First-principles data

Crystal & System & Method & Remark & Reactant E_ad (negative for exothermic adsorption) [eV] & ΔE from infinitely separated reactants to infinitely separated products [eV] & E(adsorbed products before desorption) − E(separated reactants) [eV] & Desorption energy of the gas-phase product [eV] \\
\hline
α-cristobalite SiO2(101) with 4.9 single silanols per nm² & reaction Sn-O-H* + Zr(NMe2)4 → Sn-O-Zr(NMe2)3* + HNMe2 (next cycle's ligand exchange; following O-H* + SnCl4 → O-SnCl3* + HCl and then O-SnCl3* + H2O → O-SnCl2(OH)* + HCl and then O-SnCl2(OH)* + H2O → O-SnCl(OH)2* + HCl and then O-SnCl(OH)2* + H2O → O-Sn(OH)3* + HCl; the grafted Sn is bonded to one O and one OH of the surface), 1.63 nm² cell & r2SCAN+rVV10 & not checked against measurements; the starting surface has a lower form & -2.68 & -1.98 & -3.21 & 1.24 \\